Calculated properties

* rhombohedral ordered In0.5Al0.5Sb (R3m), -1% uniaxial strain parallel to [0001]: GW (G0W0 from PBE) computed lowest direct bandgap 0.852 eV